## KNa₂DyCl₆ (R3)
r2SCAN+rVV10 results
ab-plane effective electron mass: 8.2 m_0
electron effective mass along the c axis: 13 m_0